Crystal	Space group	Functional	Result	lab value
In2SeS	P3m1	optB86b-vdW	formation energy per atom -0.40 eV per atom	-
Ca4HfN4	#2	r2SCAN+rVV10	modulus of rigidity (G) 44 GPa; Young modulus 115 GPa	-
AgNO3	#160	DFT-HSE06	formation energy per atom -0.23 eV per atom	AgNO3 (Pbca): formation enthalpy -124 kJ/mol (298 K)
GdCoAl5	#123	DFT-r2SCAN	volume 17.2 Å^3/atom	-